Simulation summary

Formula & Case & Theory & Remark & ¹⁷O quadrupolar coupling constant C_Q [MHz] \\
\hline
a-InGaZnO4 model prepared by cooling at 270 K/ps & O atom (bonded to 2 In and 2 Zn at 1.96 to 2.20 Å), undefected host, quenched structure no. 6 & HSE06 on r²SCAN geometries & such values missed their lab check; a learned potential made the glass & 3.62 \\